crystal, symmetry, case, functional, remark, result, experimental value
SnTiO, "P3m1, No. 156", -, MACE-MPA-0 (machine-learned potential), doubtful: it relaxed to a cell whose proportions differ from the given one's by over 8%, volume 21 Å³/atom, -
Nb2RuPt, P4/mmm, -, DFT-r2SCAN, -, volume 16 Å³/atom, -
Mg₄As₂Se, "P-6m2, No. 187", -, rVV10, doubtful: it includes the strain energy of another functional's geometry, formation energy -0.6 eV/atom, -
Hf2TaNbC4, Imma, Imma order with 46% unlike pairs, PET-MAD-S 1.6 (machine-learned potential), -, volume 12 Å³/atom, -
CoAgGd₄O₈, "Cmmm, No. 65", -, PBE+U, -, largest spin moment on one atom 6.860 μB, -
Cd7SeSTe5, Cm, -, WC, -, calculated band gap 0.5 eV, -
VMnO₃, "R-3, No. 148", -, DFT-PBE, doubtful, density of states within about 0.2 eV of the Fermi level 0.388 states/eV per atom; spin polarisation near the Fermi level -90.04 %, -
α-lead fluoride, -, (010) plane strained biaxially by +1%, DFT-r2SCAN, -, lowest optical phonon at the zone centre (negative if imaginary) 24.40 cm⁻¹; mean electronic relative permittivity 3.404; long-wavelength refractive index (mean over directions) 1.845, "unstrained PbF2 (Pnma): refractive index = 1.847 (at 589 nm, 9-coordinate polymorph); unstrained PbF2 (phase not stated): electronic permittivity = 3.08"
ZrSSe, -, two-dimensional crystal, WC, -, calculated band gap 0.6 eV, -
AgIn, P3m1, +1.6% uniaxial strain along [0001], revPBE, doubtful, density of states within about 0.2 eV of the Fermi level 0.330 states/eV per atom, -
W3GeSi5, Imm2, +1.6% biaxial strain in the (001) plane, PET-MAD-S 1.6 (machine-learned potential), -, "energy relative to the unstrained cell 8.998 meV/atom; mean in-plane stress, positive in tension 6.402 GPa", -
ordered MoS₀.₂₅Se₁.₅Te₀.₂₅, "Pm, No. 6", -, DFT (LDA), doubtful: it includes the strain energy of another functional's geometry, formation energy -0.7 eV/atom, -